DFT results

HSE06 hybrid DFT gives ZnLi3 (Pm-3m) a min. optical phonon freq. at Γ (imag. as negative) of 177.9 cm⁻¹.

r2SCAN meta-GGA predicts that CsCdAs (P4/nmm) has a min. optical phonon freq. at Γ (imag. as negative) of 52.57 cm⁻¹.